{"compound": "amorphous indium gallium zinc oxide (In:Ga:Zn = 1:2:1 in atomic ratio) with interstitial oxygen", "system": "site hosting a peroxide anion at net defect charge 0, cation–O distances 1.87 Å (Ga) and 2.22 Å (Zn) for one atom, 1.96 Å (Zn) and 2.15 Å (In) for the other", "method": "HISS", "remark": "a learned potential made the glass; not checked against measurements, and a related check on crystals missed; one site in one model; includes a lasting rearrangement of the glass", "E_c − ε(0/2-) [eV]": 1.61}
{"compound": "O-site vacancy in 5:1 In:W amorphous oxide (cation atomic ratio)", "system": "averaged over 6 O sites, each coordinated by 3 In", "method": "hybrid DFT (HSE06)", "remark": "a learned potential made the glass; not checked against measurements; the RPA puts such levels lower in energy; single trapped electrons weren't searched, and may be lower in hybrids; leaves out sites that trap nothing; at some sites another trap is over 1 eV lower", "E_c − ε(2+/0) [eV]": 0.37}
{"compound": "an interstitial O2 molecule in amorphous Ga-Zn oxide (Ga:Zn = 2:1)", "system": "at a site beside a void where it rests at charge 0 as a triplet O2 molecule, with O bonded to no metal, and O bonded to no metal", "method": "DFT (r2SCAN)", "remark": "a learned potential made the glass; not checked against measurements, and a related check on crystals missed; one site in one model", "E_c − ε(0/2-) [eV]": 0.38, "E_c − ε(0/-) [eV]": 0.23}
{"compound": "substitutional F at the O site in a-InGaZnO with In:Ga:Zn = 1:3:2", "system": "O site originally coordinated by two Ga at 1.84 and 1.85 Å and one Zn at 1.99 Å", "method": "hybrid DFT (HSE06)", "remark": "a learned potential made the glass; not checked against measurements; one site in one model; one of its charges may have a lower form; the ion has left its site, so it's more like an interstitial near a neutral vacancy; it settled at another place or with other bonds", "E_c − ε(+/-) [eV]": -0.41}
{"compound": "3R-moly disulfide", "system": "chromium-for-molybdenum substitution (Cr_{Mo})", "method": "DD-RSH-CAM", "remark": "less sure for a partly filled d or f shell; a charge may not be stable; this method missed its lab check", "E_c − ε(-/2-) [eV]": 0.15}
{"compound": "substitutional Cl at the O site in a-InGaZnO with In:Ga:Zn = 3:1:1", "system": "O site originally coordinated by Ga (1.83 Å) and two In (2.07 and 2.20 Å)", "method": "DFT (r2SCAN)", "remark": "a learned potential made the glass; not checked against measurements; one site in one model; one of its charges may have a lower form; includes a lasting rearrangement of the glass; in a larger cell the conduction band may take its electrons", "E_c − ε(+/-) [eV]": -1.51}
{"compound": "one F atom replacing one O atom in amorphous Ga-Zn oxide (Ga:Zn atomic ratio 1:2)", "system": "mean of 3 sites, 4 Zn neighbours of the replaced O", "method": "hybrid DFT (HSE06)", "remark": "a learned potential made the glass; not checked against measurements; some of its traps are shallow in r2SCAN, and may ionise in a larger cell", "E_c − ε(+/-) [eV]": -0.57}
{"compound": "interstitial H in amorphous In-Ge oxide (In:Ge = 5:1)", "system": "155-atom sample no. 6", "method": "DFT (r2SCAN)", "remark": "a learned potential made the glass; not checked against measurements; the RPA puts such levels lower in energy", "thermodynamic transition level (+1/-1) below E_C (most favorable site per charge state, only hydride configurations at q = -1) [eV]": -1.39, "(+1/-1) charge transition level below the conduction band minimum, between the most stable site of each charge state [eV]": -1.19}
{"compound": "self-trapped holes (a peroxide at charge +2) in amorphous Ga-Zn oxide (Ga:Zn = 1:1)", "system": "in the few-Å vicinity of a VBM O atom, initially threefold coordinated (Ga 1.85 Å, Zn 1.92 Å, Zn 2.04 Å)", "method": "DD-PBE0", "remark": "a learned potential made the glass; not checked against measurements, and a related check on crystals missed; one site in one model", "E_c − ε(2+/0) [eV]": 2.59, "ε(2+/0) − E_v [eV]": 1.82}
{"compound": "O-site vacancy in 5:1 In:La amorphous oxide (cation atomic ratio)", "system": "6 sites averaged, 3 In and 1 La around the O site", "method": "hybrid DFT (HSE06)", "remark": "a learned potential made the glass; not checked against measurements; the RPA puts such levels lower in energy; some of its traps are shallow in r2SCAN, and may ionise in a larger cell; at some sites another trap is over 1 eV lower", "E_c − ε(2+/0) [eV]": -0.40}
{"compound": "(O2)_i in a-GaZnO (Ga:Zn = 5:1)", "system": "void-adjacent site where it sits as triplet O2 in charge state 0, neither O bonded to a metal", "method": "DD-PBE0", "remark": "a learned potential made the glass; not checked against measurements, and a related check on crystals missed; one site in one model", "E_c − ε(0/2-) [eV]": 1.73, "E_c − ε(0/-) [eV]": 2.06, "E_c − ε(-/2-) [eV]": 1.40}